Simulation summary

compound & symmetry & system & method & remark & result \\
\hline
porous organosilicate glass (SiCOH) with two methyl groups to three Si (modelled as Si27C18O45H54) & - & reaction Si-CH3 + CH3OH → Si-OCH3 + CH4 of one molecule with one Si-CH3 bond, mean over 3 typical bonds & rev-vdW-DF2 on r2SCAN+rVV10 geometries & barely checked against measurements; the glass is a bond-switching model; probably about 0.2 eV too low, to judge by coupled cluster on molecules & transition-state energy (relative to the free gas and the empty glass) 1.62 eV; activation barrier (from the molecule's lowest state beside the bond) 2.10 eV \\
a-Ga$_{2}$O$_{3}$ & - & O atom (bonded to 3 Ga; 2.64 Å from the defect) at interstitial H (charge -1; as H on metal; nearest metals Ga at 1.6 Å, Ga at 2.0 Å, Ga at 3.1 Å, Ga at 3.6 Å and Ga at 3.6 Å) & r²SCAN & not checked against measurements; a learned potential made the glass; usually not the lowest form at this charge; without the cell's charged background, about 0.2 eV higher per unit of positive charge; with the core hole its sign may differ & initial-state O 1s binding-energy shift (relative to its element's mean in the defect-free film) -0.66 eV; initial-state O 1s binding-energy shift (relative to the same atom without the defect) -0.12 eV \\
OH adsorbed on Si-terminated NbSi2(10-12) precovered with 13.7 O per nm² & - & 1.53 nm² cell & rev-vdW-DF2 & this method missed its lab check on clean surfaces; the surface itself rearranges; the layer has a lower arrangement that the search missed; may include a further rebuilding of the surface & formation energy (against H2O(g) and H2(g)) -2.57 eV \\
the gas-phase ligand exchange AlF3 + Ga(CH3)3 → Al(CH3)F2 + Ga(CH3)2F & - & - & ωB97M-V//ωB97X-D3(BJ) & not checked against measurements & reaction enthalpy at 298 K 30.1 kJ/mol; Gibbs energy of reaction at 100 °C and 1 bar 22.6 kJ/mol; Gibbs energy of reaction at 200 °C and 1 bar 20.6 kJ/mol; Gibbs energy of reaction at 300 °C and 1 bar 18.6 kJ/mol; Gibbs energy of reaction at 400 °C and 1 bar 16.5 kJ/mol \\
vapor-phase protolysis SiH$_{2}$(N(CH$_{3}$)$_{2}$)(NH$_{2}$) + NH$_{3}$ → SiH(N(CH$_{3}$)$_{2}$)(NH$_{2}$)$_{2}$ + H$_{2}$ & - & - & transition-state theory with Eckart tunneling on PW6B95-D3(BJ)//ωB97X-D3(BJ) & the same calculation in ωB97M-V missed its lab check on rates & log10 of the rate constant in cm³ molecule⁻¹ s⁻¹ (100 °C, high-pressure limit) -32.4; log10 of the rate constant in cm³ molecule⁻¹ s⁻¹ (200 °C, high-pressure limit) -28.8; log10 of the rate constant in cm³ molecule⁻¹ s⁻¹ (300 °C, high-pressure limit) -26.3; log10 of the rate constant in cm³ molecule⁻¹ s⁻¹ (400 °C, high-pressure limit) -24.5 \\
clean Ni(111) & - & ordered monolayer of the phosphonic acid C12H27O3P (R-PO(OH)2 → RPO3* + H2, R = dodecyl) & optB88-vdW on rev-vdW-DF2 geometries & this kind of calculation missed its lab check & packing density with the lowest energy per molecule (out of 3.21, 3.85 and 4.81) 4.81 molecules/nm² \\
Ta & #136 & migration of the He interstitial & PBEsol on rescaled r2SCAN geometries & not checked against measurements & migration barrier for diffusion along [001] (without zero-point energy) 0.51 eV; migration barrier for diffusion along [001] (with zero-point energy from r2SCAN) 0.49 eV \\
low-k organosilicate glass (SiCOH) with a 1:1 CH3:Si ratio (Si$_{22}$C$_{22}$O$_{33}$H$_{66}$ supercell) & - & reaction Si-CH3 + HBr → Si-Br + CH4 of one molecule with one Si-CH3 bond, at one 1.84 Å bond picked as typical, with the attacked Si bonded to O at 1.63, O at 1.63, O at 1.63 and C at 1.84 Å, and the leaving C to 3 H and 1 Si at angles of 111°, 111° and 111° to the bond & r2SCAN+rVV10 & this method missed its lab check on reaction energies; the glass is a bond-switching model & free energy of reaction (each gas at 1 bar, with the by-product removed to the gas, 25 °C) -0.92 eV; free energy of reaction (each gas at 1 bar, with the by-product removed to the gas, 400 °C) -0.87 eV; free energy of reaction (each gas at 1 bar, with the by-product removed to the gas, 900 °C) -0.78 eV \\
W2N & I41/amd & free-standing 0.39 nm thick (001) film, 6 atomic layers, both faces W-terminated and cut 0.14 Å above the next N layer, 300 K, current along the less conductive in-plane <100> axis & r²SCAN & not checked against measurements & ballistic conductance per width (Fermi level shifted by -0.2 eV) 1.81 G₀/nm; ballistic conductance per width (Fermi level shifted by -0.1 eV) 1.31 G₀/nm; ballistic conductance per width (Fermi level shifted by +0.1 eV) 2.90 G₀/nm; ballistic conductance per width (Fermi level shifted by +0.2 eV) 2.87 G₀/nm \\
wet-etch step in which HF and H$_{3}$O⁺ in water jointly break the Ga-O bond of the Ga$_{2}$O$_{3}$ cluster model GaF$_{2}$(H$_{2}$O)-OGa(OH)$_{2}$(H$_{2}$O) & - & 3 further explicit waters, etchant at 1 mol/L, its parts already together, an alternative to the lowest path found, a path on which the metal first binds the new group & LC-ωPBE-D3(BJ)/SMD//B3LYP-D4 & this method missed its lab check; the metal has fewer neighbors than in many solids, so may react far more easily than its film; the metal may hold too few waters; ωB97M-V's barriers on metals are below measured ones; forms with a further bridge, which can be much lower, were left out & Gibbs energy barrier at 25 °C (largest rise from the reactants or any minimum reached first) 44.9 kJ/mol \\
exchange reaction Al(CH$_{3}$)$_{2}$Cl(g) + SiF$_{4}$(g) → Al(CH$_{3}$)ClF(g) + SiF$_{3}$CH$_{3}$(g) & - & - & r2SCAN-D4//ωB97X-D3(BJ) & not checked against measurements & activation enthalpy at 298 K (from separated reactants, singlet path) 29.1 kJ/mol \\
reaction Ru(EtCp)(dmpd)* → Ru(CH3C(CH)CHC(CH2)CH3)(EtCp)* + H* on Ru(10-15) precovered with 1.2 (EtCp) per nm² & - & 1.69 nm² cell, dmpd: 2,4-dimethylpentadienyl & harmonic transition-state theory on RPBE//rev-vdW-DF2 & may be too fast, as any rise to the separated fragments isn't counted & log10 of the forward rate constant in s⁻¹ (200 °C) 10.3; log10 of the forward rate constant in s⁻¹ (300 °C) 10.7; log10 of the forward rate constant in s⁻¹ (400 °C) 11.0; log10 of the reaction probability per collision from the gas (300 °C, if the layer doesn't block it) -0.9 \\